Computed values

Compound; Space group; System; Functional; Result
CoZr6Cl15 (cobalt zirconium chloride); Im-3m; -; HSE; calculated energy gap 1.82 eV
Y2SiTe; R-3m; (10-14) surface; RPBE; "RPBE adsorption energy of O -1.25 eV; CH3 adsorption energy (RPBE) 0.90 eV; RPBE-calculated ΔE_ads(O) − ΔE_ads(CH3) -2.15 eV"
intermetallic Nb8CrRh23; P4/mmm; -; r²SCAN; cell volume per atom 14.5 Å³/atom
CrFe3B2 (chromium iron boride); Fmm2; -; r²SCAN; enthalpy of formation -0.17 eV/atom
ZnCaOS; P63mc; bismuth substituting for sulfur; the study of a defect (r²SCAN, along one configuration coordinate); "full width at half maximum of the defect emission at room temperature 0.46 eV; Huang–Rhys parameter S of the defect center 15.8"
Rb3InO3 (rubidium indium oxide); P21/c; (100)-oriented surface; r²SCAN; valence band maximum below the vacuum level 2.82 eV
beta-NaFeO2-type CdGeN2; -; -; the study of doping limits (r²SCAN, against HSE06's band edges); "n-type doping limit below the conduction band minimum -1.15 eV; p-type dopability limit above the valence band edge 1.43 eV; lower of the n-type and p-type doping limits -1.15 eV"
Hf2TiO6 (hafnium titanium oxide); P42/mnm; -; HSE; "calculated direct band gap 4.41 eV; calculated band gap with SOC 4.35 eV; D_calc 7.84 g/cm3; decomposition energy (negative if stable) 52 meV/atom"